Task: estimate the r²SCAN result for CrGe4 in Pmma.
Answer: formation energy 0.05 eV/atom

Q: What does r2SCAN+U give for Fe2W2O9 in R-3c?
A: The crystallographic density Dx is 7.31 g/cm^3 and the formation energy ΔEcp relative to the most competing phases is 58 meV per atom.

Q: What does r2SCAN+U give for CrFe3O6 in Cm, monoclinic?
A: The spin-spiral energy gain over the lowest collinear state is 8.9 meV per magnetic atom, the spin-spiral rotation angle per unit length is 311 ° per nm and the pitch length of the magnetic spiral is 12 angstrom.

Task: estimate the HSE result for V4HfO6 in Pnma, orthorhombic.
Answer: formation energy -2.77 eV/atom

Task: estimate the r²SCAN result for Li5Fe4CoAs5 in P4/n.
Answer: elastic shear modulus 36 GPa and Young's modulus E 88 GPa

Q: What does r²SCAN give for Fe5Nb4MgSb5 in I-4, tetragonal?
A: The formation energy is -0.15 eV/atom.

Q: What does r²SCAN give for the (001) surface plane of NbMnCa2O6 in P1, triclinic?
A: The surface energy γ is 1.14 J m-2.

Q: What does GGA-PBEsol give for the (321) surface plane of Tc3Re in Pm-3n, cubic?
A: The workfunction is 4.56 eV.

Task: estimate the r2SCAN+rVV10 result for IrRu2O7 in P21/c, monoclinic.
Answer: cell volume per atom 10.9 A^3/atom

Task: estimate the r2SCANh result for PtTiO4 in Cmmm.
Answer: total magnetic moment per atom 0.00 μ_B/atom

Q: What does r²SCAN give for the (114) surface plane of CoMnGe4 in I4/m, tetragonal?
A: The surface energy γ is 0.83 J m-2.

Q: What does r2SCAN+rVV10 give for Bi2SbSe5 in P-3m1, trigonal?
A: The crystallographic density Dx is 6.96 g/cm^3, the formation energy ΔEcp relative to the most competing phases is 109 meV per atom, the energy of cohesion is 2.93 eV/atom and the DOS at the Fermi level is 0.28 per eV per atom.

Q: What does r2SCAN+rVV10 give for TiSn3O5 in C2/m?
A: The formation energy is -2.05 eV/atom.

Task: estimate the r²SCAN result for RhTi10Sb5 in I422, tetragonal.
Answer: crystallographic density Dx 6.84 g/cm^3, formation energy ΔEcp relative to the most competing phases 8 meV per atom, energy of cohesion 4.66 eV/atom and DOS at the Fermi level 0.71 per eV per atom

Task: estimate the r2SCAN+U result for Cu4Si3O10 in I41/amd.
Answer: crystallographic density Dx 4.11 g/cm^3 and formation energy ΔEcp relative to the most competing phases 58 meV per atom

Task: estimate the r²SCAN result for the (201) surface plane of Fe2CaGe2 in C2/m, monoclinic.
Answer: surface energy γ 1.13 J m-2